First-principles data

## interstitial N in the subsurface of Al/Rh-terminated RhAl(110), N: 1.3 at./nm², strongest-binding site 2.15–4.3 Å deep
rev-vdW-DF2 results
maximum host-atom displacement: 0.41 Å
energy penalty for host lattice deformation: 1.05 eV

## interstitial F in the Mo(111) subsurface, 5.8 F/nm² adlayer (3 per cell), weakest-bound atom placed in its most stable position 2.15 to 4.3 Å beneath the surface, all others adsorbed
rev-vdW-DF2 results
maximum host displacement Δr<sub>max</sub> due to all F atoms in the cell: 0.45 Å
F-induced host strain energy (supercell total for all F atoms): 2.29 eV

## subsurface sulfur occupying an interstitial position in Si-terminated NiSi<sub>2</sub>(111), most stable subsurface site within 2.58 Å of the surface, 2.0 S per nm²
rev-vdW-DF2 results
remark: a host atom moved far off its site; metastable, as a structure with a displaced host atom lies lower
maximum host-atom displacement: 1.45 Å
energy penalty for host lattice deformation: 3.47 eV

## interstitial F in the Ti(0001) subsurface, F: 1.9 at./nm², strongest-binding site 2.15–4.3 Å deep
rev-vdW-DF2 results
remark: magnetic, but relaxed without spin
maximum host-atom displacement: 0.19 Å
energy penalty for host lattice deformation: 0.26 eV

## saddle point for N migration into the Cu(100) surface, the weakest-bound atom of a 5.1 N atoms/nm² adlayer (3 per cell), others kept on the surface, between its most stable site within 2.15 Å below the surface and that 2.15–4.3 Å deep
rev-vdW-DF2 results
maximum host displacement Δr<sub>max</sub> due to all N atoms in the cell: 0.89 Å
N-induced host strain energy (supercell total for all N atoms): 1.80 eV

## N in a subsurface interstitial site of stepped Ru(10-15), 4.9 N/nm² adlayer (5 per cell), weakest-bound atom placed in its most stable position 2.15 to 4.3 Å beneath the surface, all others adsorbed
rev-vdW-DF2 results
maximum host displacement Δr<sub>max</sub> due to all N atoms in the cell: 0.42 Å
N-induced host strain energy (supercell total for all N atoms): 2.40 eV

## saddle-point geometry for N migrating into the ferromagnetic Co(0001) surface, 10.5 at./nm² of adsorbed N (5 per simulation cell), path linking the weakest-bound atom's most stable surface and subsurface (to 2.15 Å depth) sites, others as surface spectators
rev-vdW-DF2 results
maximum host displacement Δr<sub>max</sub> due to all N atoms in the cell: 0.39 Å
N-induced host strain energy (supercell total for all N atoms): 1.67 eV

## H adatom on Rh(100), 10.4 H/nm² adlayer (6 per cell), weakest-bound atom in its most stable position, in the presence of the other adatoms
rev-vdW-DF2 results
maximum host displacement Δr<sub>max</sub> due to all H atoms in the cell: 0.04 Å
H-induced host strain energy (supercell total for all H atoms): 0.05 eV